DFT results

Compound, Space group, Case, Functional, Remark, Enthalpy of formation [eV per atom]
SrLiCuO2, Imma, 1 + 1 superlattice, HSE06, -, -1.8
YLu, P-6m2, 1:1 superlattice, r2SCAN-L, doubtful: it includes the strain energy of another functional's geometry, 0.0